Simulation summary

crystal  space group  method  volume [Å³ per atom]
Zn$_2$SeS  P2  MACE-MPA-0 (machine-learned potential)  20.0